First-principles data

When the initial uptake of tricarbonyl(trimethylenemethane)ruthenium with no inhibitor on clean Cu(100) surface versus an a-SiO$_{2}$ surface with 4.1 OH groups per nm² (precursor at 10 Pa) is calculated with transition-state theory on optB88-vdW//r2SCAN+rVV10 (no better than guessing on published processes) (remark: r2SCAN+rVV10 missed its lab check on sticking probabilities; first steps on ideal surfaces, not a film's selectivity; one patch of a glass that a learned potential made; the limits are for a further step that takes 1 s or no time; the reference surface relaxed to a lower form; the slab has a lower form; this approach missed its lab check on selectivity; uptake on Cu(100) may be too high), the lower bound on the base-10 logarithm of the uptake rate on Cu(100) relative to SiO$_{2}$ at 250 °C is 1.9, the lower bound on the base-10 logarithm of the uptake rate on Cu(100) relative to SiO$_{2}$ at 350 °C is -0.2, the upper bound of log_10(r_Cu(100)/r_SiO$_{2}$), r = uptake rate, at 250 °C is 6.5 and the upper bound of log_10(r_Cu(100)/r_SiO$_{2}$), r = uptake rate, at 350 °C is 7.7.